First-principles data

When the intermediate species in Ga–O bond rupture via HCl attack on GaF$_{2}$(H$_{2}$O)-OGa(OH)$_{2}$(H$_{2}$O) (a molecular model of Ga$_{2}$O$_{3}$) in aqueous medium (3 further explicit waters, etchant at 1 mol/L, its parts already together, a path on which the metal first binds the new group; at this point: with the bond whole and a new group other than water on the metal) is calculated with B3LYP-D4/C-PCM, the angle between the newly bound group and the leaving group at the reaction center is 174 degrees.